First-principles data

Task: estimate the DFT (r2SCAN) result for RbCdIrI3BrCl2 (P1).
Answer: effective mass of electrons 1.62 m₀

Task: estimate the LAK result for ScZnPO (P4/nmm).
Answer: effective mass of electrons 1.27 m₀